Calculated properties

| Compound | Space group | System | Functional | Remark | Inverse-square step repulsion constant A (A/w² contribution to the step energy per length at separation w) [meV Å] |
|---|---|---|---|---|---|
| CoSi2 (cobalt disilicide) | - | close-packed step with a triangular microfacet (type B) between (111) terraces, fluorite structure, unreconstructed, one layer high | r²SCAN+rVV10 on rescaled PBEsol geometries | not checked against measurements; not resolved from the numerical error | 442 |
| Rh | Fm-3m | step along [1-10] on the (110) surface, unreconstructed, one layer high | r²SCAN+rVV10 on rescaled PBEsol geometries | not checked against measurements; not converged with the slab's thickness or the k-mesh; run without spin, though a magnetic state lies lower; not resolved from the numerical error | 96 |
| Cu | Fm-3m | step along [001] on the (110) surface, unreconstructed, one layer high | DFT (PBEsol) | not checked against measurements; not resolved from the numerical error | 10 |